{"compound": "Sc4PdNi3", "space_group": "R-3m", "system": "(10-10) face, 6.5 Å thick", "method": "LDA", "vacuum work function [eV]": 2.93}
{"compound": "W8Ru", "space_group": "I4/mmm", "system": "(100) face, 9.4 Å thick", "method": "r2SCAN+SOC", "vacuum work function [eV]": 4.17}
{"compound": "CrIrAl2", "space_group": "Fm-3m", "system": "(110) face, 8.5 Å thick", "method": "HSE06", "vacuum work function [eV]": 4.95}
{"compound": "Ti6Al2O", "system": "(0001) slab, ca. 9 Å thick, in the ordered crystal's own setting", "method": "r2SCAN", "vacuum work function [eV]": 4.55}
{"compound": "CaTiIr2Ge", "space_group": "I-4m2", "system": "(100) face, 8.1 Å thick", "method": "mBEEF", "vacuum work function [eV]": 3.83}
{"compound": "Hf5CN4", "space_group": "C2/m", "system": "(100) face, 18.5 Å thick", "method": "BEEF-vdW", "vacuum work function [eV]": 4.12}
{"compound": "Tb2Mo3Si4", "space_group": "P21/c", "system": "(010) surface, 6.8 Å film", "method": "PBEsol", "vacuum work function [eV]": 3.30}
{"compound": "Mg8PdAu2", "space_group": "Immm", "system": "(001) face, 12.5 Å thick", "method": "r2SCAN+SOC", "vacuum work function [eV]": 3.87}
{"compound": "Ti3MoN2", "space_group": "C2/m", "system": "(100) face, 8.5 Å thick", "method": "rev-vdW-DF2", "vacuum work function [eV]": 3.51}
{"compound": "Y4IrAg3", "space_group": "P4/mmm", "system": "(110) face, 12.4 Å thick", "method": "vdW-DF-C09", "vacuum work function [eV]": 2.85}
{"compound": "Zr2AgZn6", "space_group": "P6/mmm", "system": "(11-20) face, 7.6 Å thick", "method": "PBEsol", "vacuum work function [eV]": 4.55}
{"compound": "MgCo3Al2", "space_group": "P4/mmm", "system": "(110) face, 6.1 Å thick", "method": "PBEsol", "vacuum work function [eV]": 4.60}
{"compound": "Ni2CuAl", "space_group": "Pmmm", "system": "(110) face, 4.1 Å thick", "method": "r2SCAN", "vacuum work function [eV]": 4.75}
{"compound": "beta-TiCu4", "system": "(100) face, 6.7 Å thick", "method": "r2SCAN+D3(BJ)", "vacuum work function [eV]": 4.33}
{"compound": "HfCo6Zn5", "space_group": "Cmmm", "system": "(010) face, 6.1 Å thick", "method": "BEEF-vdW", "vacuum work function [eV]": 4.83}
{"compound": "IrCo5", "space_group": "P-62m", "system": "(10-10) face, 11.3 Å thick", "method": "HSE06", "vacuum work function [eV]": 4.34}